First-principles data

1. Al2Ga2BAs5 (R3m): HSE calculated largest gap near EF 0.896 eV, calculated E_gap (HOMO-LUMO) 0.896 eV
2. ZnPtIrZr (I-4m2): r²SCAN density of states within about 0.4 eV of the Fermi energy 0.294 states/eV per atom
3. Cu6PdRh (P4/mmm): r²SCAN density of states within about 0.4 eV of the Fermi energy 0.641 states/eV per atom
4. Sr3Al3Ge2SbO14 (P321), Ag substituting for Sr, 1 in 6: RS-DDH calculated largest gap near EF 3.717 eV, calculated E_gap (HOMO-LUMO) 2.796 eV, net spin magnetization integrated over the cell 1 μB, maximum local spin moment 0.479 μB
5. AuScOSe (P2_1), Cd substitutional on Au (Cd_Au) (6-fold site), site fraction 1/8: HSE (remark: doubtful: it includes the strain energy of another functional's geometry) energy of substitution 0.3 eV
6. CoPtNi2 (P4mm), Ir substituting for Pt, 1 in 8: optPBE-vdW (remark: doubtful: it includes the strain energy of another functional's geometry) energy of substitution 0.3 eV
7. Sn2Fe3MnF12 (C2): GGA-PBEsol mass per unit volume 4.451 g/cm^3, mean nearest-neighbour distance 2.066 Å, cell length a 11.66 Å, unit-cell parameter b 9.073 Å, c-axis lattice parameter 5.379 Å, conventional-cell β 115.6 °
8. Zn8SSe7 (Cm), neutral Se vacancy (site 3 of 5), 32-atom cell, from the pure elements: vdW-DF2 (remark: doubtful: it includes the strain energy of another functional's geometry) ΔEf 2.2 eV
9. MgLa2NbO6 (R-3): r2SCAN+rVV10 (remark: doubtful: it includes the strain energy of another functional's geometry) ΔHf -3.4 eV atom⁻¹
10. Co2MnTa (Fm-3m), Mo substitutional on Mn (Mo_Mn), site fraction 1/8: r2SCAN+rVV10 energy of substitution 1.2 eV
11. ZnMoF6 (C2/m), sheet, 1 layer: LDA (remark: doubtful: it includes the strain energy of another functional's geometry) ΔHf -2.4 eV atom⁻¹
12. Zn2HfSc (P4/mmm): SevenNet-l3i5 (machine-learned potential) elastic stiffness coefficient c44 54.46 GPa, Poisson's ratio (Hill) 0.361, longitudinal wave velocity of the polycrystalline aggregate 4.104 km s⁻¹, transverse elastic wave velocity in the polycrystal 1.915 km s⁻¹, Debye temperature ΘD from the average sound velocity 243.3 K
13. CoCuAl4 (P3m1), Ga substituting for Al (next to 9 Al and 3 Cu), 1 in 16: GGA-PBEsol energy of substitution 0.1 eV
14. ordered LaIn0.2Al0.8 (P4/mmm), neutral vacancy on the La sublattice (V_La) (site 3 of 3), supercell size: 40 atoms, reference: pure elements: r2SCAN+SOC (remark: doubtful: it includes the strain energy of another functional's geometry) ΔEf 2.0 eV
15. Na2H4NiSe2O10 (P-1), Te substitutional on Se (Te_Se), site fraction 1/4: PBEsol+DMFT maximum long-time d-shell magnetic moment in the paramagnetic phase 1.881 μB, largest unscreened (instantaneous) d-shell local moment 1.913 μB
16. Pt3B2 (R-3c), N substitutional on B (N_B), site fraction 1/16: HSE density of states within about 0.4 eV of the Fermi energy 0.174 states/eV per atom
17. Cs2SnBrI3 (Immm), (100) surface, 11.5 Å film: rMS-RPBEl electron affinity (EA) 3.1 eV
18. RuW3 (Pm-3n), Nb substitutional on W (Nb_W), site fraction 1/24: LDA (remark: doubtful: it includes the strain energy of another functional's geometry) energy of substitution -0.3 eV
19. Ga4Eu(100) slab (I4/mmm), film thickness 6.5 Å: HSE work function 4.1 eV
20. MnSrCs2Br6 (P-3m1): N12 calculated largest gap near EF 1.583 eV, calculated E_gap (HOMO-LUMO) 1.583 eV
21. NiCo2W(100) slab (I4/mmm), film thickness 9.0 Å: r2SCAN+rVV10 specific surface energy 3.8 J/m²
22. HfTi2Al2 (P4/mbm), (100) surface, 14.7 Å film: rVV10 work function 4.1 eV
23. Mo5B2P (Fmmm): r2SCAN+D3(BJ) density of states within about 0.4 eV of the Fermi energy 0.604 states/eV per atom
24. Al6In3B2C (C2/m): GGA-PBEsol K0 69 GPa
25. In2GeSTe2 (I4mm), (110) surface, 11.8 Å film: rev-vdW-DF2 (remark: doubtful) work function 4.4 eV
26. MnZr6S2 (P31m), neutral Mn-on-S antisite (Mn_S), supercell size: 27 atoms, reference: pure elements: MACE-MPA-0 (machine-learned potential) ΔEf 2.8 eV
27. CdSn2O2Br2 (C2/m), sheet, 2 layers: r2SCAN+rVV10 calculated band gap 2.5 eV
28. PdBaCl4(010) slab (Pbcn), film thickness 12.4 Å: HISS calculated smallest valence-to-conduction band gap at the same k-point 4.029 eV
29. Ga3In5Te2Se4S2 (Pm): evGW0@r2SCAN calculated band gap 1.7 eV
30. Bi2GaZr3Hf3 (P-62m): HSE density of states within about 0.2 eV of the Fermi energy 0.272 states/eV per atom
31. Sr3Pd4Sb4 (Pmmm), neutral Pd-on-Sb antisite (10-fold site), 33-atom cell, from the pure elements: r2SCAN+SOC (remark: doubtful: it includes the strain energy of another functional's geometry) ΔEf 1.6 eV
32. Pb3Zr5 (P6_3/mcm), neutral H at an interstitial site (H_i), in the lead-rich limit, using a cell of 32 atoms: r²SCAN ΔEf -0.3 eV